First-principles data

According to optB86b-vdW, Ag2CrO4 (space group Pnma) has a formation energy per atom of -1.17 eV atom⁻¹. Measurements on it find a formation enthalpy of -731.74 kJ/mol (298 K).

At the HSE06 level, Fe3P (space group I-4) shows a formation energy per atom of -0.26 eV atom⁻¹. When it is measured, the formation enthalpy is -164 kJ/mol (298 K).

According to PBE, WAl4 (space group Cm) has a formation energy per atom of -0.15 eV atom⁻¹.

At the PBEsol level, CsVO3 (space group Pbcm) shows a formation energy per atom of -2.40 eV atom⁻¹.